Compound; Space group; Case; Method; Formation enthalpy [eV per atom]
Cu12Cd6Sn5MoTe17Se6Br; P1; -; r2SCAN+rVV10; -0.25
RhLaGe; P4/nmm; without spin polarization; r²SCAN; -0.93